tetragonal LaCo$_{4}$B$_{4}$ (space group P4$_{2}$/n, tetragonal)
functional: PBE
G: 111 GPa
Young's modulus: 281 GPa